DFT results

Task: estimate the PET-OMat-S (machine-learned potential) result for Mo4WTa(100) (#65) (slab thickness = 4.5 Å).
Answer: specific surface energy 2.7 J/m^2

Q: What does HSE06+BSE give for VNbCa3O8 (#8)?
A: The exciton binding energy (lowest direct state) is 1.989 eV, the E_X (lowest bright state) is 3.622 eV and the refractive index n at 589 nm with electron-hole interaction is 2.008.

Q: What does r²SCAN give for Au3La3As2PH3 (#146)?
A: The enthalpy of formation is -0.9 eV/atom.

Task: estimate the GGA-PBEsol result for HgCdS2(11-20) (#156) (slab thickness = 4.1 Å).
Answer: specific surface energy 0.3 J/m^2